Compound & Space group & Method & Formation energy [eV/atom] \\
\hline
Al$_2$Co$_7$Fe$_2$B$_8$ & Imm2, #44 & r2SCAN & -0.29 \\